Computed values

We ran HSE06+SOC on valence-band holes in alpha-AgGaO₂ in R-3m, No. 166 and found that its highest power factor over relaxation time (300 K) is 44 ×10¹⁰ W/(m K² s), its highest power factor over relaxation time (600 K) is 89 ×10¹⁰ W/(m K² s) and its highest power factor over relaxation time (900 K) is 120 ×10¹⁰ W/(m K² s).
We ran DFT (r2SCAN) on Nb₄GaC₃ in P6₃/mmc, No. 194 and found that its rms displacement at 298 K (Nb, c) is 0.051 Å, its rms displacement at 298 K (Nb, perpendicular to c) is 0.050 Å, its rms displacement at 298 K (Ga, c) is 0.057 Å, its rms displacement at 298 K (Ga, perpendicular to c) is 0.099 Å, its rms displacement at 298 K (C, c) is 0.061 Å and its rms displacement at 298 K (C, perpendicular to c) is 0.058 Å.
When AlSnSe₂ in I4/mcm, No. 140 is calculated with HSE06+SOC, the undoped conductivity over relaxation time (a, 300 K) is 90 ×10¹⁸ per Ω m s, the undoped conductivity over relaxation time (a, 600 K) is 91 ×10¹⁸ per Ω m s, the undoped conductivity over relaxation time (a, 900 K) is 90 ×10¹⁸ per Ω m s, the undoped conductivity over relaxation time (c, 300 K) is 600 ×10¹⁸ per Ω m s, the undoped conductivity over relaxation time (c, 600 K) is 590 ×10¹⁸ per Ω m s and the undoped conductivity over relaxation time (c, 900 K) is 590 ×10¹⁸ per Ω m s.
When conduction-band electrons in NaZn(SO₄)F in C2/c, No. 15 is calculated with HSE06+SOC, the Seebeck coefficient at 900 K (doping 1e+18 per cm³) is -548 μV/K, the Seebeck coefficient at 900 K (doping 1e+19 per cm³) is -352 μV/K and the Seebeck coefficient at 900 K (doping 1e+20 per cm³) is -167 μV/K.
When CrGe in P2₁3, No. 198 is calculated with DFT (r2SCAN) (remark: without LO-TO splitting), the highest zone-center phonon frequency is 289 cm⁻¹.
When Ca₂LuRuO₆ in P2₁/c, No. 14 is calculated with r2SCAN and HSE06, the static dielectric constant is 22.4.
When ordered Ba₀.₈Sr₀.₂F₂ in I4/m, No. 87 is calculated with DFT (r2SCAN), the rms displacement along one axis at 298 K (Ba) is 0.089 Å, the rms displacement along one axis at 298 K (Sr) is 0.090 Å and the rms displacement along one axis at 298 K (F) is 0.112 Å.
When Mg2SnO4 in Pbam (at 600 K) is calculated with DFT (r2SCAN), the frequency below which heat is carried (50%) is 100 cm-1 and the frequency below which heat is carried (90%) is 340 cm-1.